Calculated properties

| formula | space group | system | functional | remark | result | observed |
|---|---|---|---|---|---|---|
| C$_{18}$H$_{10}$Cl$_2$ | P$\bar{1}$ | at a pressure of 4 GPa | rev-vdW-DF2 | doubtful | CBM effective mass 4.21 mₑ | - |
| BaSrRhH5 | Imm2 | +2.4% uniaxial strain along [100] | r2SCAN meta-GGA | - | CBM effective mass 0.68 mₑ | - |
| titanium | P6/mmm | [0001] axis strained uniaxially by +0.5% | PET-OMat-S (machine-learned potential) | - | E(ε) − E(0) 0.371 meV atom⁻¹; σ (uniaxial, tension positive) 1.343 GPa | - |
| Cu3Ag | Pmmn | - | r2SCAN meta-GGA | - | density of states within about 0.2 eV of the Fermi energy 0.317 states/eV per atom | - |
| AuAg$_2$SnBi | P3m1 | cell parameters taken from AuIn$_2$SnBi | r2SCAN meta-GGA | - | average nearest-neighbour interatomic distance 2.889 angstrom; mean first-shell distance at the Ag site 2.957 angstrom | - |
| Eu2MgZnAl6 | C222 | +3% biaxial strain in the (100) plane | r2SCAN meta-GGA | - | cell volume per atom 22 Å3/atom | - |
| chalcopyrite copper aluminum disulfide | - | - | PBEsol+D3(BJ) | - | hole effective mass m$_h$* harmonically averaged over directions 0.738 mₑ | hole mass 1.1 m_e (single crystal, heavy holes, topmost valence band V1, from exciton translation mass 1.0-1.3, exciton reflectivity analysis) |
| MoFe$_3$ | Pm$\bar{3}$m | - | r2SCAN meta-GGA | doubtful | net spin moment 1.0 Bohr magnetons per atom | - |
| HfS2Br2 | C2/m | - | HSE06+D3 | - | avg. NN distance at the Hf site (8 neighbors) 2.652 angstrom | - |
| CaAu4Sb2 | R-3m | - | GGA-PBEsol | - | density of states within about 0.2 eV of the Fermi energy 0.214 states/eV per atom | - |
| ordered Hf$_{0.5}$Zr$_{0.5}$B | P4/mmm | cell parameters taken from HfZrC$_2$ | PET-MAD-S 1.6 (machine-learned potential) | - | lowest zone-center optical phonon frequency (negative if imaginary) 158.6 cm^-1 | - |
| Cd$_2$WVN$_4$ | P$\bar{6}$m2 | - | HSE06 hybrid DFT | - | calculated E$_{gap}$ 0.0 eV | - |
| Tl2PdF3Br | Amm2 | +4.5% shear strain between [001] and [100] | GGA-PBEsol | - | hole effective mass m$_h$* harmonically averaged over directions 0.866 mₑ; E(ε) − E(0) 0.949 meV atom⁻¹; shear stress 0.297 GPa | - |
| Al$_2$NP | Pmma | - | r2SCAN+D3(BJ) | - | formation energy from the elements -0.8 eV atom⁻¹ | - |
| InGa$_2$Se$_4$ | Pm | - | rev-vdW-DF2 | - | cell volume per atom 24 Å3/atom | - |
| Ni$_5$Au$_2$Sb | I4/mmm | - | DFT-LDA | doubtful: it includes the strain energy of another functional's geometry | formation energy from the elements -0.1 eV atom⁻¹ | - |